ordered YAl₀.₅In₀.₅O₃ (Cm, No. 8)
functional: r2SCAN
mean distance from In to its 5 nearest neighbours: 2.130 Å
mean distance from Al to its 5 nearest neighbours: 1.900 Å

InZn₃Ag₄La₂ (Amm2, No. 38)
functional: PBEsol
mean distance from In to its 5 nearest neighbours: 2.728 Å